Computed values

Sn3ZnO4 (Pmm2) was studied in PBE+D3(BJ), where its calculated Eg equals 0.60 eV.
SnGeSi14 (Cm) was studied in PET-OMat-S (machine-learned potential), where its polycrystalline shear modulus in the Voigt-Reuss-Hill approximation equals 54.12 GPa, its Hill-averaged Young's modulus equals 132.2 GPa, its highest phonon frequency at q = 0 for the cell used in the calculation equals 486.4 cm⁻¹, its energy of mixing ΔE_mix (reference states: GeSi7 and SnSi7, both in space group Pm) equals 2.509 meV per atom, its Poisson's ratio (Hill) equals 0.222 and its empirical-model Hv equals 8.172 GPa.
Sn6MgZnO8 (P1) was studied in MACE-MPA-0 (machine-learned potential), where its heat of formation equals -1.51 eV atom⁻¹.
ordered InCl0.5Br0.5 (Amm2) was studied in rev-vdW-DF2, where its minimum optical phonon frequency ω_min at the Γ point (imaginary modes negative) equals 20.95 cm⁻¹.
Cs3RbCl2Br2 (I4/mmm) was studied in PET-OMAD-S (machine-learned potential), where its vt (polycrystal) equals 1.340 km s⁻¹ and its elastic Debye temperature θD equals 127.6 K.
A sheet of Bi2Sb2SeSTe4 was studied in DFT (LDA), where its VBM depth below vacuum equals 5.40 eV.
Within optB88-vdW, Cu2InAl3 (Fmm2) is found to have a DOS near EF (about ±0.4 eV) of 0.333 states/eV per atom.
A two-dimensional structure of In3Se2S was studied in DFT (r2SCAN), where its E_vac − E_CBM equals 4.14 eV.
The (0 1 0) surface plane of ZrTiN (Cmmm) (11.5 Å film) was studied in DFT-PBE, where its vacuum work function equals 3.32 eV.
Experimentally, bulk AgGaSe2 (I-42d) has a band gap of 1.8 eV. The (1 1 0) surface plane of chalcopyrite AgGaSe2 (4.2 Å film) was studied in DFT-PBEsol, where its calculated Eg equals 2.22 eV.
HfZr2N3 (I4/mmm) was studied in DFT-PBEsol, where its DOS near EF (about ±0.4 eV) equals 0.296 states/eV per atom.
Within DFT (LDA), the (1 1 0) surface plane of ordered Hf0.5Ti0.5Se2 (I4_1/amd) (9.3 Å film) (remark: doubtful: it includes the strain energy of another functional's geometry) is found to have a surface energy γ of 0.36 J m⁻².